Crystal	Case	Functional	Remark	ΔE_B(Ti 2p3/2) relative to the substrate line [eV]
bare, unpassivated (100) TiN	surface Ti atom (bonded to 5 N, and to Cl of the adsorbate; 0.1 Å below the adsorbate-free surface's top heavy atom; one of 2 alike) beside the adsorbed product of the step BCl3 → BCl2* + Cl*, surface coverage 0.86 nm⁻²	PBEsol ΔSCF on r2SCAN+rVV10 geometries	its lab check passed, but had no case like this; the product may have lower forms	0.05